| compound | symmetry | theory | remark | excess enthalpy over a mechanical mixture of Fm$\bar{3}$m YbO and Fm$\bar{3}$m YbS [meV atom⁻¹] |
|---|---|---|---|---|
| Yb$_{2}$SO | P4/mmm, tetragonal | WC | doubtful: it includes the strain energy of another functional's geometry | 232.8 |